First-principles data

TaNbP2 (Cm) was studied in DFT (PBE), where its shortest distance between two atoms equals 2.536 Å.
trigonal tellurium (0001) (P3121) (9.9 Å film) was studied in DFT (PBE) (remark: doubtful), where its shortest distance between two atoms equals 2.754 Å.